Calculated properties

DFT (r2SCAN) predicts that an O atom (bonded to 1 In, 2 Ga and 1 Zn; to 1 In, 1 Ga and 1 Zn without the defect; 2.94 Å from the defect) at interstitial H (charge -1; as a hydroxyl; nearest metals Zn at 2.6 Å, In at 2.7 Å, In at 2.7 Å, In at 2.7 Å and In at 2.9 Å) in a-InGaZnO4 cooled at a rate of 270 × 10¹² K/s (remark: not checked against measurements; a learned potential made the glass; it may ionize in a larger cell; metals trap two of the electrons, and in HSE06 such forms are almost never as stable as charge +1; without the cell's charged background, about 0.2 eV higher per unit of positive charge; with the core hole its sign may differ) has an initial-state O 1s core-level binding energy shift relative to the O average in the defect-free film of -0.28 eV and an O 1s BE shift (initial state only, same atom, defective minus pristine) of -0.33 eV.